Calculated properties

We ran rev-vdW-DF2 on MgGeO2 [Cm] (remark: doubtful) and found that its harmonic mean of the directional hole effective masses is 1.834 m_0.
We ran WC on ordered AlP$_{0.6}$Sb$_{0.4}$ [R3m] and found that its harmonic mean of the directional hole effective masses is 0.249 m_0.
When GaAlS$_{3}$ [R32] is calculated with r2SCAN, the harmonic mean of the directional hole effective masses is 0.627 m_0.
We ran GFN1-xTB (tight binding) on ordered Sn$_{0.1}$Si$_{0.4}$Ge$_{0.5}$ [Imm2] (remark: doubtful: the gap is so narrow that the bands may be inverted) and found that its harmonic mean of the directional hole effective masses is 0.310 m_0.
When Y$_{5}$Al$_{3}$N$_{8}$ [C2/m] is calculated with r2SCAN, the harmonic mean of the directional hole effective masses is 0.482 m_0.
We ran r2SCAN on Cu$_{2}$ScAlO$_{4}$ [C2/m] (-1% [010] uniaxial strain) (remark: doubtful) and found that its harmonic mean of the directional hole effective masses is 5.016 m_0.
We ran r2SCAN on Zr$_{3}$SiO$_{8}$ [Pmmm] (lattice parameters set to Zr$_{3}$TiO$_{8}$ values) and found that its harmonic mean of the directional hole effective masses is 0.987 m_0.
We ran PBE+rVV10L on tetragonal LaOBiS$_{2}$ (-0.75% [110] uniaxial strain) (remark: doubtful) and found that its harmonic mean of the directional hole effective masses is 1.503 m_0.
We ran PBE+D3(BJ) on ordered GaTe$_{0.25}$Se$_{0.75}$ [P3m1] (under biaxial strain of +1% in the (0001) plane) (remark: doubtful: the gap is so narrow that the bands may be inverted) and found that its harmonic mean of the directional hole effective masses is 0.104 m_0.
We ran r2SCAN on MgSn$_{4}$O$_{5}$ [R3m] and found that its harmonic mean of the directional hole effective masses is 3.543 m_0.
When MgCdSSe [R3m] is calculated with PBE, the harmonic mean of the directional hole effective masses is 0.415 m_0.
We ran PBEsol on α-quartz SiO$_{2}$ (+1% [11-20] uniaxial strain) (remark: doubtful) and found that its harmonic mean of the directional hole effective masses is 3.362 m_0.
We ran PBEsol on ordered Sn$_{0.5}$Si$_{0.5}$O$_{2}$ [C2] (pressurized to 4 GPa) (remark: doubtful) and found that its harmonic mean of the directional hole effective masses is 5.957 m_0.
We ran PBE on ScGaAlN$_{3}$ [I4mm] (+1.5% [110] uniaxial strain) and found that its harmonic mean of the directional hole effective masses is 0.332 m_0, its strain energy is 1.620 meV/atom and its uniaxial normal stress (compression negative) is 3.479 GPa.
When PbAl2HfO6 [Imm2] is calculated with PBE, the harmonic mean of the directional hole effective masses is 1.299 m_0.
We ran r2SCAN on ordered Ge$_{0.1}$Si$_{0.9}$ [R3m] and found that its harmonic mean of the directional hole effective masses is 0.207 m_0.
When a sheet of H4MgCdO4 is calculated with PBEsol (remark: doubtful), the harmonic mean of the directional hole effective masses is 1.159 m_0.
We ran LDA on PbHgZn3S5 [R3m] and found that its harmonic mean of the directional hole effective masses is 0.615 m_0.
We ran TPSS on CrI2 [P21] (-3% uniaxial strain along [100]) (remark: doubtful) and found that its harmonic mean of the directional hole effective masses is 1.949 m_0.
When ordered WS$_{0.5}$Se$_{1.5}$ [Pmn2$_{1}$] (under biaxial strain of -0.75% in the (001) plane) is calculated with LDA, the harmonic mean of the directional hole effective masses is 0.825 m_0.
When SrTiO3 [P63/mmc] (+2% uniaxial strain along [1-100], other dimensions held) is calculated with r2SCAN, the harmonic mean of the directional hole effective masses is 1.599 m_0, the strain energy is 3.937 meV/atom and the uniaxial normal stress (compression negative) is 5.069 GPa.
We ran r2SCAN on ordered PbS$_{0.25}$Se$_{0.75}$ [I4/mmm] and found that its harmonic mean of the directional hole effective masses is 0.134 m_0.
When tetragonal KNbO$_{3}$ is calculated with PBEsol (remark: doubtful), the harmonic mean of the directional hole effective masses is 1.434 m_0.
When Mg2Zn2Se3Te [P3m1] is calculated with LDA, the harmonic mean of the directional hole effective masses is 0.409 m_0.
When In2GaAlS6 [P-6m2] (at 3 GPa) is calculated with PBE, the harmonic mean of the directional hole effective masses is 0.854 m_0.
When Ga3PAs2 [P3m1] (+2.25% shear strain between [0001] and [1-100]) is calculated with RPBE, the harmonic mean of the directional hole effective masses is 0.111 m_0.
When AlB$_{3}$P$_{4}$ [P-43m] is calculated with PBEsol, the harmonic mean of the directional hole effective masses is 0.293 m_0.
We ran PW91 on Al2O3 [R3m] (+2.4% uniaxial strain along [0001]) and found that its harmonic mean of the directional hole effective masses is 0.766 m_0, its strain energy is 5.383 meV/atom and its uniaxial normal stress (compression negative) is 7.933 GPa.
When ordered YSc$_{0.5}$Ga$_{0.5}$N$_{2}$ [R3m] (lattice parameters set to Y$_{2}$ScInN$_{4}$ values) is calculated with r2SCAN+rVV10, the harmonic mean of the directional hole effective masses is 0.688 m_0.
When In8TeSSe6 [Cm] (+1.6% biaxial strain in the (100) plane) is calculated with r2SCAN, the harmonic mean of the directional hole effective masses is 0.185 m_0.
We ran LDA on rocksalt CsF [Fm-3m] (pressurized to 3 GPa) and found that its harmonic mean of the directional hole effective masses is 1.522 m_0.
When a sheet of SnSSe (+2.4% uniaxial strain along a shortest lattice vector, other dimensions held) is calculated with GLLB-SC, the harmonic mean of the directional hole effective masses is 0.453 m_0.